DFT results

Q: What does r²SCAN give for Hf$_{17}$Ge$_{18}$ in No. 4?
A: The modulus of elasticity in shear is 66 GPa and the E-modulus is 169 GPa.